Simulation summary

Within vdW-DF2, SnGeO4 in I-4, #82 is found to have a K0 of 20 GPa.
Within MACE-MPA-0 (machine-learned potential), V2CuSe4 in C2/m, #12 is found to have a K0 of 42 GPa.
Within GGA-PBEsol, Tl3AuTi4 in P4/mmm, #123 is found to have a K0 of 114 GPa.
ZrSr2O2S2 in I4/mmm, #139 was studied in SevenNet-0 (machine-learned potential), where its K0 equals 91 GPa.
Within GGA-PBEsol, Li3Ti5 in P4/mmm, #123 is found to have a K0 of 46 GPa.
Al4Ta3NbO16 in C2 was studied in MACE-MPA-0 (machine-learned potential), where its K0 equals 195 GPa.
Within GGA-PBEsol, Zn6CuRuSr2 in C2/m, #12 is found to have a K0 of 65 GPa.
AlGa3AsSb3 in R3m, #160 was studied in SevenNet-l3i5 (machine-learned potential), where its K0 equals 38 GPa.
Within EAM (force field), Ni3FeTi4 in P4/mmm, #123 is found to have a K0 of 132 GPa.
cadmium indium oxide in R3m, #160 was studied in HSE06 hybrid DFT, where its K0 equals 148 GPa.
Within r2SCAN meta-GGA, GaAgY in C2/m, #12 is found to have a K0 of 83 GPa.
Al4InP4As in Imm2, #44 was studied in r2SCAN meta-GGA, where its K0 equals 84 GPa.
PtPd5 in P-62m, #189 was studied in GGA-PBEsol, where its K0 equals 216 GPa.
Within rigid-ion Morse (force field), CaSr4O5 in C2/m is found to have a K0 of 82 GPa.
PtPdMo in Cmmm, #65 was studied in r2SCAN meta-GGA, where its K0 equals 243 GPa.
Within PET-OMat-S (machine-learned potential), Sn4CuLiNbHf in Pmm2, #25 is found to have a K0 of 89 GPa.
ScLaOTe2 in P4/nmm, #129 was studied in MACE-MPA-0 (machine-learned potential), where its K0 equals 51 GPa.
AlCoRhMn in F-43m, #216 was studied in HSE12s (remark: doubtful), where its K0 equals 127 GPa.
Within PET-MAD-S 1.6+D3(BJ) (machine-learned potential), CuLu3SiSe7 in P63, #173 is found to have a K0 of 59 GPa.
Ni in Fm-3m was studied in r2SCAN meta-GGA, where its K0 equals 214 GPa. Experiment gives it a bulk modulus of 190 GPa (polycrystal, 300 K).
Within r2SCAN+D3(BJ), carbon diselenide in P42/mnm, #136 (at 1.5 GPa) is found to have a K0 of 14 GPa.
SrB2O3F2 in P31m, #157 was studied in SevenNet-0 (machine-learned potential), where its K0 equals 70 GPa.
AlZnNi4Ti2 in P-3m1, #164 was studied in r2SCAN meta-GGA, where its K0 equals 169 GPa.
Within PET-OMat-S (machine-learned potential), RuTa3 in Pm-3n, #223 is found to have a K0 of 214 GPa.
Within PET-OMat-S (machine-learned potential), Ti2HfSi3 in P-1, #2 is found to have a K0 of 147 GPa.
Within PET-MAD-S 1.6 (machine-learned potential), AlZn2Hf5 in I4/mmm, #139 (on the lattice of Ti5Zn2Al) is found to have a K0 of 197 GPa.
Within r2SCAN+D3(BJ), GeGaPSe in P3m1 is found to have a K0 of 37 GPa.
Within Stillinger-Weber (force field), Zn2Cd3S3Te2 in I-4m2, #119 is found to have a K0 of 65 GPa.
NiCoCu6 in P-6m2, #187 was studied in PET-OMat-S (machine-learned potential), where its K0 equals 156 GPa.
Nb3Co8Pt in P3m1 was studied in PET-OMat-S (machine-learned potential), where its K0 equals 184 GPa.
AlAuS2 in P42/m, #84 was studied in PET-MAD-S 1.6 (machine-learned potential), where its K0 equals 13 GPa.
Within r2SCAN meta-GGA, zincblende gallium(III) antimonide is found to have a K0 of 54 GPa. In experiments on GaSb (F-43m), the bulk modulus is 57 GPa (zincblende).